Computed values

Compound & Functional & Remark & Result \\
\hline
Ru(11-22) GB & DFT-r2SCAN & - & boundary energy γ 0.78 J/m2; excess volume per unit area 0.133 Å; specific resistance 0.403 fΩ m² \\
O-covered Nb(110) prepared by dosing 100 L of O2 at 350 K & BEEF-vdW (VASP) & - & E_ads of the last O atoms -3.38 eV; average adsorption energy per O atom -4.11 eV \\
Σ19(331) iridium grain boundary containing an interstitial phosphorus impurity at site 1 & r2SCAN (VASP, on a learned potential's structure, coarse mesh) & - & E_seg per defect -2.35 eV; boundary energy γ -0.93 J/m2 \\
Sn substituting for Si in atomic layer 1 of the interface between amorphous Hf0.50Si0.50 and Si (site 2, coordinated by 3 Hf and 3 Si, sample 3) & HSE06+SOC & - & segregation energy E_seg from the bulk 0.13 eV; electron barrier height shift 0.123 eV \\
Rh Σ3(112) GB + O (interstitial, site 2) & DFT-r2SCAN & - & E_seg per defect -0.75 eV; excess volume per unit area 0.747 Å \\
Sb_Si at the a-Ti0.50Si0.50/Si contact (plane 4, site 1, 4 Si neighbours, sample 14) & DFT-r2SCAN & - & volume increase due to the dopant 9.13 Å³; E_res after dopant removal -1e-05 eV; absolute residual volume change after dopant removal 0.19 Å³ \\
(10-11) GB in Ru with Si inserted in interstice 2 & LDA (VASP, on a learned potential's structure, mesh ang: 32) & - & E_seg per defect 1.33 eV; boundary energy γ 2.30 J/m2 \\
oxygen on the Ru(0001)-supported Pt monolayer following 30 L O2 exposure at 200 K & the mean of r2SCAN and BEEF-vdW & - & E_ads of the last O atoms -0.37 eV; average adsorption energy per O atom -0.31 eV \\
O hopping along O-Ge(for Si⁴⁺)-O in amorphous SiO2, model A (around 49: Si-O-Si 131° and 146°) at -2.2% strain & r2SCAN (VASP, on a learned potential's structure, spin orbit: False) & - & activation energy for migration 1.71 eV \\
Ga_Si defect coordinated to 1 Ge and 3 Si at site 1 in plane 2 of Si0.5Ge0.5/a-Ti0.62(Si,Ge)0.38 junction sample 3 & DFT-r2SCAN & - & volume increase due to the dopant 0.528 Å³; E_res after dopant removal 0.0011 eV; absolute residual volume change after dopant removal 0.026 Å³ \\
Σ7(123) copper grain boundary in a 2-fold cell with sulfur in interstice 3 and carbon replacing the host atom at the small-volume site & r2SCAN (our DFT code, on a learned potential's structure, coarse mesh) & - & E_seg per defect -0.73 eV; boundary energy γ 0.48 J/m2 \\
O2 on a one-atom-thick Rh overlayer on Ru(0001) in the presence of 1/4 ML of O adatoms & BEEF-vdW (VASP, free layers: 2, k points: 12, layers: 4) & - & ΔE‡(O2 dissociation) 0.00 eV; O2 dissociative adsorption energy E_ads -1.94 eV; initial work function before O2 adsorbs 5.85 eV \\
O/Cu/Cu/Ni(111) at +3% strain & HSE06 (VASP, free layers: 2, layers: 4) & - & adsorption energy of oxygen on increasing the coverage from 1/2 to 1 ML 1.79 eV \\
O/Ir/Ir/Pd(111) at +0.6% strain & the mean of r2SCAN and BEEF-vdW & - & O adsorption energy at 1/4 ML coverage -1.81 eV; differential O chemisorption energy (1/4 → 1/2 ML) -1.48 eV; adsorption energy of oxygen on increasing the coverage from 1/2 to 1 ML -0.77 eV; work function change at 1/4 ML 0.11 eV; frequency of the oxygen vibration normal to the surface at 1/4 ML coverage 417 cm-1; swap energy of the two topmost layers of the oxygen-covered surface 0.00 eV/atom \\
oxygen on Pd(111) at +10% strain & r2SCAN (our DFT code, four layers) & - & O adsorption energy at 1/4 ML coverage -1.64 eV; work function change at 1/4 ML 0.58 eV \\
(10-13) Ru GB with S solute occupying the substitutional site with more free volume & LDA (Quantum ESPRESSO, on a learned potential's structure, mesh ang: 32) & - & E_seg per defect -0.72 eV; boundary energy γ 0.35 J/m2 \\
O2/Rh(111) system at 3/4 ML O precoverage and -2% applied strain & r2SCAN (VASP) & - & ΔE‡(O2 dissociation) 1.09 eV; O2 dissociative adsorption energy E_ads -0.04 eV; initial work function before O2 adsorbs 6.59 eV \\
(11-21) GB in Ru with C inserted in interstice 1 & r2SCAN (our DFT code, on a learned potential's structure, transmission mesh ang: 130) & - & specific resistance 0.647 fΩ m² \\
a Σ3(112) grain boundary in W with Si for its roomy atom & DFT-r2SCAN & - & E_seg per defect -0.47 eV; excess volume per unit area 1.11 Å; specific resistance 1.873 fΩ m² \\
GaCl + H3Si–OH insertion reaction & CCSD(T) at the basis limit & - & insertion barrier height 129.20 kJ mol⁻¹; ΔrE 14.46 kJ mol⁻¹ \\
S-doped Cu Σ19(331) grain boundary (large-volume substitutional site, 2× cell) & r2SCAN (our DFT code, on a learned potential's structure, mesh ang: 32) & - & E_seg per defect -0.74 eV; boundary energy γ 0.51 J/m2 \\
O hopping along Si⁴⁺-O-Si⁴⁺ in amorphous SiO2, model C (across 14: Si-O-Si 127°) & r2SCAN (VASP, relaxed, arrangements: 3, test path: True) & - & activation energy for migration 1.11 eV \\
a-Ti0.62(Si,Ge)0.38/Si0.5Ge0.5 junction (sample 1) with one Ge atom of the amorphous film (site 7, next to 8 Ti and 1 Si) replaced by As & HSE06 (VASP, unrelaxed, k points: 2, spin: True) & - & segregation energy E_seg from the bulk -1.38 eV; electron barrier height shift 0.061 eV \\
oxygen on a monolayer of Zn on Re(0001) & r2SCAN (VASP, free layers: 2, k points: 12, layers: 4) & - & O adsorption energy at 1/4 ML coverage -2.15 eV; work function change at 1/4 ML 0.58 eV \\
a Σ17(410) grain boundary in Cu with O for its roomy atom & r2SCAN (VASP, on a learned potential's structure, cutoff ev: 450, mesh ang: 32) & - & E_seg per defect -0.95 eV \\
O on Ir(111) & HSE06 (our DFT code, free layers: 2, k points: 12, layers: 7, spin orbit: False) & may be unconverged & work function change at 1/4 ML 0.40 eV \\
AlH + H3Si–SH insertion reaction & MP2 (Psi4) & - & precursor complex binding energy 31.10 kJ mol⁻¹ \\
As for Si in plane 4 (site 4, with 4 Si as neighbours) at a contact of amorphous Ti0.50Si0.50 on Si, sample 26 & r2SCAN (our DFT code, unrelaxed, k points: 2) & - & segregation energy E_seg from the bulk -0.1 eV; electron barrier height shift -0.351 eV \\
P hopping along Ge(for Si¹⁺)-O-Si⁴⁺ at a Si(111)/SiO2 interface, model A (across 35: Si-O-Si 151°) & HSE06 (VASP, on a learned potential's structure, spin orbit: False) & - & defect formation energy E_form, taking the atom in crystalline silicon as the reference 1.68 eV \\
O-covered Os(0001) prepared by dosing 3 L of O2 at 350 K & kinetic Monte Carlo on the mean of r2SCAN and BEEF-vdW & - & coverage of adsorbed oxygen 0.29 ML \\
Mo Σ5(210) GB + 2V_Mo (loose and tight sites) & LDA (VASP, on a learned potential's structure, grain ang: 13, relaxed ang: 9) & - & E_seg per defect -2.17 eV; boundary energy γ 3.123 J/m2 \\
(10-12) GB in Ru with O inserted in interstice 2 & DFT-r2SCAN & - & E_seg per defect -1.99 eV; boundary energy γ -0.85 J/m2; excess volume per unit area 0.504 Å \\